Task: estimate the DFT-PBE result for a (112̄0) slab of Zn₃S₂Se [P3m1] (7.7 Å thick).
Answer: electron affinity 3.6 eV

Q: What does DFT-PBEsol give for NiCu2 [I4/mmm] (remark: doubtful)?
A: The density of states within about 0.2 eV of the Fermi level is 0.639 states/eV per atom.

Q: What does DFT-PBEsol give for a (100) slab of YRu₂P₂ [I4/mmm] (4.0 Å thick)?
A: The calculated band gap is 0.0 eV.

Q: What does DFT (r2SCAN) give for a two-dimensional crystal of In₄Ga₂TeSe₅?
A: The ionization energy is 5.7 eV.